Computed values

BNO4 (space group #82) was studied in GGA-PBEsol (remark: without LO-TO splitting), where its highest zone-center phonon frequency equals 974 cm⁻¹.